According to rev-vdW-DF2, atomic H adsorbed on Rh(111) precovered with 11.9 O per nm² (1.01 nm² cell) has a shortest bond from adsorbate H to surface Rh of 1.80 Å.